Computed values

splitting of a free InCl2Br molecule into neutral InCl2 and Br fragments
functional: ωB97M-V//ωB97X-D3(BJ)
remark: not checked against measurements
bond dissociation energy at 0 K: 3.13 eV

gas-phase dissociation BCl(NMe2)2 → BCl(NMe2) + NMe2
functional: ωB97M-V//ωB97X-D3(BJ)
remark: not checked against measurements
bond dissociation energy at 0 K: 4.83 eV

gas-phase dissociation In(tBu)3 → In(tBu)2 + tBu
functional: PBE0-D3(BJ)//ωB97X-D3(BJ)
remark: not checked against measurements
bond dissociation energy at 0 K: 1.89 eV

gas-phase dissociation LaMe3 → LaMe2 + CH3
functional: ωB97M-V//ωB97X-D3(BJ)
remark: not checked against measurements
bond dissociation energy at 0 K: 2.82 eV

gas-phase dissociation SnEtCl2 → SnCl2 + C2H5
functional: B2GP-PLYP-D3(BJ)//ωB97X-D3(BJ)
remark: not checked against measurements
bond dissociation energy at 0 K: 0.81 eV

gas-phase dissociation NiCl2(NCMe) → NiCl(NCMe) + Cl, NCMe: acetonitrile
functional: r2SCAN-D4//ωB97X-D3(BJ)
remark: not checked against measurements
bond dissociation energy at 0 K: 3.15 eV

gas-phase dissociation PCl2(OtBu) → PCl2 + OtBu
functional: r2SCAN-D4//ωB97X-D3(BJ)
remark: not checked against measurements
bond dissociation energy at 0 K: 3.42 eV

gas-phase dissociation GaCl3(NMe3) → GaCl3 + NMe3
functional: B2GP-PLYP-D3(BJ)//ωB97X-D3(BJ)
remark: not checked against measurements
bond dissociation energy at 0 K: 1.77 eV

splitting of a free ReO2F2 molecule into neutral ReOF2 and O fragments
functional: PBE0-D3(BJ)//ωB97X-D3(BJ)
remark: not checked against measurements
bond dissociation energy at 0 K: 5.64 eV

gas-phase dissociation VMe2 → VMe + CH3
functional: CCSD(T)//ωB97X-D3(BJ)
remark: not checked against measurements
bond dissociation energy at 0 K: 2.54 eV

gas-phase dissociation SiF(OMe)2 → SiF(OMe) + OCH3
functional: r2SCAN-D4//ωB97X-D3(BJ)
remark: not checked against measurements
bond dissociation energy at 0 K: 2.89 eV

reaction VO(NH2)3(g) → VO(NH2)2(g) + NH2(g)
functional: r2SCAN-D4//ωB97X-D3(BJ)
remark: not checked against measurements
bond dissociation energy at 0 K: 3.21 eV

the gas-phase dissociation nPrNH2 → CH3CH2CHNH2 + H, parent molecule: propylamine
functional: B2GP-PLYP-D3(BJ)//ωB97X-D3(BJ)
remark: not checked against measurements
bond dissociation energy at 0 K: 3.77 eV

gas-phase dissociation c-C4HF7 → c-C4F7 + H, parent molecule: heptafluorocyclobutane
functional: ωB97M-V//ωB97X-D3(BJ)
remark: not checked against measurements
bond dissociation energy at 0 K: 4.20 eV

gas-phase dissociation AlMeCl2 → AlMeCl + Cl
functional: ωB97M-V//ωB97X-D3(BJ)
remark: not checked against measurements
bond dissociation energy at 0 K: 5.18 eV

the gas-phase dissociation SiHBr → SiBr + H
functional: CCSD(T)//ωB97X-D3(BJ)
remark: not checked against measurements
bond dissociation energy at 0 K: 3.08 eV